Crystal	Symmetry	Case	Method	Remark	Distance between Ge and its nearest neighbor Zn in the -1 charge state [angstrom]	off-center distance of the Ge dopant, charge state -1 [angstrom]	Distance between Ge and its nearest neighbor Zn in the -2 charge state [angstrom]	off-center distance of the Ge dopant, charge state -2 [angstrom]
cubic ordered ZnSe<sub>0.25</sub>S<sub>0.75</sub>	P-43m, #215	Ge incorporated on the Se sublattice (Ge<sub>Se</sub>), ordered phase of the alloy	HSE06 hybrid DFT	this charge state isn't settled	2.37	0.01	2.31	0.01